Simulation summary

r²SCAN+rVV10 shifted to the HSE06 gap run on Mg₂AsI (space group No. 166) finished: index of refraction at 589 nm for light polarized perpendicular to the c-axis = 2.94, nc(589 nm) = 2.92
r²SCAN + spin-orbit coupling run on AgSnAsSe3 (space group P21/m) finished: spin splitting of the valence band = 0.00 meV, valence-band spin-splitting coefficient α = 0.00 eV Å, conduction-band spin splitting Δc = 0.00 meV, k-linear conduction-band spin-splitting coefficient = 0.00 eV Å
DFT-r2SCAN run on Y₂Pd₃Ga₅ (space group No. 72) finished: avg. Bader charge (Y) = 1.73 e, avg. Bader charge (Pd) = -1.02 e, avg. Bader charge (Ga) = -0.08 e
r²SCAN+rVV10 run on C14H22O8P2S2 (space group P-1) finished: G = 5.7 GPa, Young modulus = 15.1 GPa, ν = 0.32, density = 1.62 g/cm³, bulk modulus under hydrostatic loading = 12.9 GPa, A^U = 2.4
DFT-r2SCAN run on Ni₄Ga₃Al (space group No. 123) finished: ρλ figure of merit along the worst transport axis = 8.17 ×10⁻¹⁶ Ω m²
DFT-r2SCAN run on Ti₆In₂CO (space group No. 225) finished: absolute value of eQV_zz/h at the indium nucleus = 8.92 MHz, highest ν_NQR(In) = 1.48 MHz, Vzz(C) = -0.56 ×10²¹ V/m², quadrupole asymmetry parameter for carbon = 0.00, Vzz(O) = -1.99 ×10²¹ V/m², quadrupole asymmetry parameter for oxygen = 0.00
DFT-r2SCAN run on Ba₂Pd₃Ga₄Ge (space group No. 115) finished: Vzz(Ba) = 1.68 ×10²¹ V/m², quadrupole asymmetry parameter for barium = 0.55, absolute value of eQV_zz/h at the barium nucleus = 9.59 MHz, highest ν_NQR(Ba) = 5.03 MHz, Vzz(Ge) = -11.3 ×10²¹ V/m², quadrupole asymmetry parameter for germanium = 0.00
r²SCAN+rVV10 run on Ca₆RhBi₂ (space group No. 189) finished: Vzz(Rh) = 3.67 ×10²¹ V/m², quadrupole asymmetry parameter for rhodium = 0.00, Vzz(Bi) = -4.41 ×10²¹ V/m², quadrupole asymmetry parameter for bismuth = 0.00, absolute value of eQV_zz/h at the bismuth nucleus = 45.0 MHz, highest ν_NQR(Bi) = 7.50 MHz